Calculations on Mn₃Nb₂Sc in No. 123 (at 2 GPa) with MACE-MPA-0 (machine-learned potential) yield a volume of 15 Å³/atom. With HSE06, we obtain for Hg₂P₄PbSn in No. 82 a computed band gap of 0.0 eV. Calculations on Mg₃O₄Zn in No. 12 (+1.6% biaxial strain in the (010) plane) with PBEsol yield an energy relative to the unstrained cell of 4.815 meV/atom and a mean in-plane stress, positive in tension of 5.516 GPa. With AM05, we obtain for CGe₁₃ in No. 119 (+1% biaxial strain in the (001) plane) a density of states within about 0.4 eV of the Fermi level of 0.090 states/eV per atom. Calculations on GaHfIr₂ in No. 139 (-2.4% biaxial strain in the (001) plane) with LDA yield a volume of 15 Å³/atom. With HSEsol, we obtain for Ba₂MnO₃ in No. 71 (remark: without LO-TO splitting) a top optical phonon of 514 cm-1. Calculations on CaO₆PtW in No. 149 (on the lattice of SrPtWO6) with HSE06 yield a mean distance to the nearest neighbour of 2.002 Å and a mean distance from the Ca site to its 6 nearest neighbours of 2.510 Å. Calculations on NaCa2CsCl6 in R3 with HSE06 yield a computed band gap of 6.6 eV.